First-principles data

clean Sc₂O₃(111), bixbyite (D5_3) structure, reaction Sc(CH3COO)2* + CH3COOH(g) → Sc(CH3COO)3* + H* (on O) at a top Sc atom (originally bonded to 5 O), simulation cell with a 1.67 nm² cross-section parallel to the surface | ωB97M-V//r2SCAN+rVV10 (remark: not checked against measurements; a state may be metastable) | ΔE of ligand uptake -2.03 eV
low-density non-crystalline InGaZnO₄ (mass density 5.53 g/cm³), In atom (with a share of the trapped electrons; neighbours O at 2.09, 2.23, 2.31 and 2.42 Å; nearest metal Zn at 2.79 Å; 1.69 Å from the defect) at an O vacancy with one H 2.7 Å away (charge -1; as H on metal; the missing O was bonded to 2 In and 1 Zn; the metals nearest to the vacant site are Zn at 1.7 Å, In at 1.7 Å, In at 2.3 Å, Zn at 3.2 Å and In at 3.3 Å) | DFT-r2SCAN (remark: such values missed their lab check, which had only other elements; a learned potential made the glass; metals trap two of the electrons, and in HSE06 such forms are almost never as stable as charge +1) | nuclear quadrupole interaction constant C_Q(¹¹⁵In) -235 MHz | η (EFG) 0.58